Simulation summary

| formula | space group | case | theory | specific surface energy [J/m^2] |
|---|---|---|---|---|
| LaBiMnO<sub>6</sub> | No. 163 | (11-24) face | r2SCAN | 1.07 |
| ErPt<sub>2</sub>Al<sub>3</sub> | No. 191 | (20-21) face | r2SCAN | 1.67 |
| YSb<sub>3</sub>S<sub>4</sub>Br<sub>4</sub> | No. 6 | (201) face | r2SCAN | 0.10 |
| Ba<sub>3</sub>SrZr<sub>4</sub>O<sub>11</sub>Te | No. 129 | (111) face | r2SCAN | 1.01 |